Calculated properties

## monoclinic ZrO2 [P21/c], complex of the O vacancy and a Cl substitutional on O, charge +2, spin 1/2, on the O site with 3 Zr at a mean 2.09 Å and the O site with 3 Zr at a mean 2.09 Å, about C1 symmetry, nucleus: Zr with 6 O at 2.05 to 2.27 Å, with the most spin
DFT-HSE06 results
remark: not checked against measurements
CQ(⁹¹Zr): -42.0 MHz
η: 0.60

## amorphous indium-zinc oxide (2:1 In:Zn), In atom (bonded to 6 O; 3.95 Å from the defect) at an O vacancy holding one H (charge -1; as H on metal; the missing O was bonded to 3 In; nearest metals In at 1.7 Å, In at 1.9 Å, In at 2.2 Å, In at 3.3 Å and In at 3.7 Å)
HSE06 on r²SCAN geometries results
remark: such values missed their lab check, which had only other elements; a learned potential made the glass; it may ionize in a larger cell; metals trap two of the electrons, and in HSE06 such forms are almost never as stable as charge +1; the sign means little, as η is near 1
C_Q(¹¹⁵In): 109 MHz

## theta-Al2O3 [C2/m], complex of H in an interstitial position and a N substitutional on O, charge -1, spin 1/2, on the O site with 3 Al at a mean 1.83 Å, about Cs symmetry, nucleus: H with 1 N at 1.09 Å, part of the defect and with the most spin
PBEsol on HSE06 geometries results
remark: this charge is never the stable one
isotropic hyperfine constant a of the ¹H nucleus: 15.4 MHz
¹H dipolar hyperfine coupling T (A∥ = a_iso + 2T): 25.7 MHz
local spin population from Voronoi analysis: 0.213 electrons

## amorphous SiO2 with 2.1 OSiMe3 and 2.1 OH per nm², surface O atom (bonded to H and Si, and to Hf of the adsorbate; donating an H bond to O; 2.7 Å below the adsorbate-free surface's top heavy atom; one of 2 alike) beside intact adsorbed HfBr4, coverage 0.69 per nm²
r²SCAN+rVV10 results
remark: one small patch, and a learned potential made the glass; the surface is metastable, as it has a lower form
d(O–H): 0.99 Å
d(O–Si): 1.63 Å
O(surface)-Hf(adsorbate) bond distance: 2.37 Å
d(H···O) of the donated H-bond: 1.69 Å

## CaF2(111), reaction Ca* + F* + Zn(C2H5)2(g) → Ca(C2H5)* + ZnF(C2H5)(g) at a top Ca atom (originally bonded to 7 F), 1.52 nm² cell
rev-vdW-DF2//r²SCAN+rVV10 results
remark: not checked against measurements
ligand-uptake reaction energy: 2.03 eV

## hydroxylated monoclinic HfO2(001), with 7.6 bridging OH per nm², surface Hf atom (bonded to 6 O, and to F of the adsorbate; 1.1 Å below the adsorbate-free surface's top heavy atom) beside intact adsorbed MoF6, coverage 0.95 per nm²
r²SCAN on r²SCAN+rVV10 geometries results
remark: at best metastable, as a reacted form is lower
Bader charge on Hf in the ground state: 2.68 e
Bader atomic charge q(Hf) in the core-hole final state, hole charge counted: 2.85 e

## β-Si3N4 [P63/m], interstitial Rh, charge -3, atom: N with 4 Si at 1.79 to 1.93 Å, 2.8 Å from the defect
DFT-r2SCAN results
remark: metastable, as the same atoms form a lower defect
ground-state Bader charge of N: -2.28 e
defect-induced change in the Bader charge on nitrogen: 0.03 e

## Nb cluster with 2 atoms on Co(0001), most stable horizontal arrangement
RPBE results
minimum intra-cluster Nb-Nb bond length: 3.07 Å
minimum distance to surface Co atoms: 2.23 Å
net Bader charge of the cluster: 1.20 e
cluster-projected net spin moment, Hirshfeld scheme: 1.2 Bohr magnetons
adhesion energy relative to the free cluster frozen in its supported geometry (positive = bound): 8.64 eV

## AlH(CH3) adsorbed on Al/Ni-terminated NiAl(110) precovered with 2.4 acac per nm², 1.64 nm² cell, acac: acetylacetonate
RPBE//rev-vdW-DF2 results
remark: the same calculation in rev-vdW-DF2 missed its lab check on clean surfaces
formation energy using bulk aluminum and the gas-phase CH4 molecule as references: -0.07 eV

## 4H-SiC, complex of a Mg substitutional on Si and a Ga substitutional on Si, 4H polytype, charge 0, spin 3/2, on the hexagonal site of Si and the quasi-cubic site of Si, about Cs symmetry, nucleus: C with 3 Si at 1.85 to 1.87 Å and 1 Mg at 2.12 Å, 3.52 Å from the atom with the most spin, mean of 2 alike
r²SCAN on HSE06 geometries results
local spin population from Voronoi analysis: 0.415 electrons

## reaction HI* → H* + I* on Ru(0001) precovered with 1.3 cod per nm², 1.59 nm² cell, cod: 1,5-cyclooctadiene
harmonic transition-state theory on optB88-vdW//rev-vdW-DF2 results
remark: the same calculation in rev-vdW-DF2 missed its lab check on clean surfaces' barriers; the saddle is mainly another motion than the bond's breaking
lg(k_fwd/s⁻¹) at 200 °C: 10.8
lg(k_fwd/s⁻¹) at 300 °C: 11.2
lg(k_fwd/s⁻¹) at 400 °C: 11.5
log10 kb (s⁻¹ per site, unit coverages) at 300 °C: -8.4

## amorphous gallium-zinc oxide (1:2 Ga:Zn), Zn atom (bonded to 4 O at 1.94 to 2.03 Å) (the higher in coupling of 2 such), defect-free quenched configuration #5
r²SCAN with semicore states results
remark: such values missed their lab check; a learned potential made the glass
C_Q(⁶⁷Zn): 22.0 MHz

## amorphous indium-gallium oxide (1:1 In:Ga), O atom (bonded to 1 In and 2 Ga at 1.86 to 2.05 Å), defect-free quenched configuration #5
LAK on r²SCAN geometries results
remark: such values missed their lab check; a learned potential made the glass
NQCC C_Q for ¹⁷O: 3.84 MHz

## AlAs, As vacancy, M_tot = 1 μ_B at q = 0, M_tot = 0 μ_B at q = -1
HISS results
remark: one charge is never the lowest (negative U); such barriers missed their lab check, and real ones can be far lower
classical electron-capture energy barrier from the crossing of the configuration-coordinate curves, initial charge 0: 0.03 eV
electron capture barrier from Marcus theory (initial charge state 0): 0.03 eV
activation barrier for capture of a hole at charge -1, Marcus model: 0.33 eV

## amorphous indium gallium zinc oxide with an atomic ratio of In:Ga:Zn = 1:2:1, metal atom (of those within 4 Å) whose 1s level changes most at interstitial H (charge +1)
HSE06 on r²SCAN geometries results
remark: such values missed their lab check, which had only other elements; a learned potential made the glass; some sites include a lasting rearrangement of the glass
mean absolute ¹¹⁵In NQCC (C_Q) for 10 sites occupied by In: 253 MHz
¹¹⁵In nuclear quadrupole coupling constant C_Q (absolute value, minimum over 10 indium sites): 154 MHz
¹¹⁵In nuclear quadrupole coupling constant C_Q (absolute value, maximum over 10 indium sites): 424 MHz
¹¹⁵In NQCC (C_Q) magnitude scatter (1σ, N = 10 In sites): 79 MHz
site-averaged magnitude of C_Q for ¹¹⁵In coordinated to 5 O (4 sites): 268 MHz
site-averaged magnitude of C_Q for ¹¹⁵In coordinated to 6 O (5 sites): 252 MHz

## bare Ir(111), C atom (bonded to 2 H, N and C) of intact adsorbed HNEtMe, coverage 0.98 per nm²
r²SCAN+rVV10 results
d(C–H): 1.10 Å
d(C–N): 1.49 Å
bonded C–C distance: 1.51 Å
z coordinate relative to the highest non-hydrogen atom of the slab without adsorbate: 3.0 Å

## amorphous Ga-Zn oxide (Ga:Zn = 2:1), Ga atom (with a share of the trapped electrons; neighbours O at 1.89, 1.89 and 1.92 Å; nearest metal Ga at 2.51 Å; 1.46 Å from the defect) at an O vacancy (charge 0; the missing O was bonded to 2 Ga and 1 Zn; nearest metals Ga at 1.5 Å, Ga at 1.6 Å, Zn at 3.3 Å, Ga at 3.3 Å and Ga at 3.5 Å)
DFT-r2SCAN results
remark: such values missed their lab check; a learned potential made the glass
NQCC C_Q for Ga-71: -19.3 MHz
quadrupole asymmetry parameter η: 0.74

## amorphous indium gallium zinc oxide with an atomic ratio of In:Ga:Zn = 2:3:1, Ga atom (bonded to 5 O; 3.73 Å from the defect) at interstitial H (charge +1; as a hydroxyl; nearest metals Ga at 2.3 Å, Ga at 2.5 Å, Ga at 2.5 Å, Ga at 2.9 Å and Zn at 3.0 Å)
DFT-r2SCAN results
remark: not checked against measurements; a learned potential made the glass; includes a lasting rearrangement of the glass; without the cell's charged background, about 0.2 eV higher per unit of positive charge; with the core hole its sign may differ
Ga 1s binding energy shift in the initial-state approximation, relative to the Ga mean in the pristine film: 0.11 eV
defect-induced initial-state shift in the Ga 1s binding energy of the same atom: -0.05 eV

## TiN [Fm-3m], Sb substitutional on N, chemical potentials bounded by the elemental phases or spontaneous vacancy formation, competing compounds not considered
RPBE on r²SCAN geometries results
remark: not checked against measurements
dissolution energy of Sb from bulk Sb (Ti-rich): 7.94 eV
dissolution energy of Sb from bulk Sb (N-rich): 9.70 eV

## amorphous gallium-zinc oxide (1:1 Ga:Zn), O atom (bonded to 2 Ga and 2 Zn; 3.94 Å from the defect) at interstitial H (charge -1; as a hydroxyl; nearest metals Zn at 2.2 Å, Zn at 2.5 Å, Ga at 2.7 Å, Ga at 2.8 Å and Ga at 3.0 Å)
DFT-r2SCAN results
remark: such values missed their lab check; a learned potential made the glass; metals trap two of the electrons; the sign means little, as η is near 1
NQCC C_Q for ¹⁷O: -2.44 MHz
quadrupole asymmetry parameter η: 0.97

## amorphous indium-gallium oxide (1:2 In:Ga), O atom (neighbours Ga at 1.82 Å (which has 4 O), Ga at 1.83 Å (4 O), In at 2.55 Å (5 O); 2.4 Å from the defect) at interstitial H (charge -1; as H on metal; nearest metals Ga at 1.8 Å, In at 2.0 Å, In at 2.1 Å, Ga at 3.0 Å and Ga at 3.6 Å)
LAK on r²SCAN geometries results
remark: such values missed their lab check; a learned potential made the glass; usually not the lowest form at this charge
NQCC C_Q for ¹⁷O: 5.91 MHz
quadrupole asymmetry parameter η: 0.49

## single Co adatom on the Al(111) surface whose outermost layer is one-quarter Ta
r²SCAN+rVV10 results
remark: the adatom is metastable, as it's lower once it enters or rearranges the surface; functionals disagree on its spin; the added element's arrangement is assumed
adatom–Ta bond length (shortest) at the most stable site: 2.29 Å
Δz from the clean surface's topmost atom, at the most stable binding site: 1.50 Å
Bader charge at the lowest-energy site: -1.10 e
Hirshfeld spin moment (absolute value) of the adsorbed atom at its global-minimum adsorption site: 1.64 Bohr magnetons

## 2×1-reconstructed Ge(001), otherwise H-terminated, reaction Ga(C2H5)3(g) → Ga(C2H5)2* + C2H5* (dissociative adsorption) at the two atoms of one dimer (bare Ge and bare Ge), slab model with a 2.56 nm² lateral cell
RPBE//r²SCAN+rVV10 results
remark: not checked against measurements
binding energy before reaction (negative if bound): 0.37 eV
reaction energy ΔE, separated reactants → product: -1.01 eV

## amorphous In-Ga-Zn oxide (In:Ga:Zn = 2:1:1), nearest metal to an H on metal at an O vacancy holding two H (charge 0)
HSE06 ΔSCF on r²SCAN geometries results
remark: not checked against measurements; a learned potential made the glass
ΔEB(Zn 2p) relative to the Zn average in the defect-free film (mean of 4 sites where the atom is Zn): 0.37 eV
Zn 2p CLS (min. of 4 Zn sites, site BE minus average Zn BE in the defect-free film): 0.17 eV
Zn 2p core-level binding energy shift relative to the Zn average in the defect-free film (maximum over 4 sites where the atom is Zn): 0.55 eV
Zn 2p binding energy shift scatter (1σ, 4 sites where the selected atom is Zn): 0.15 eV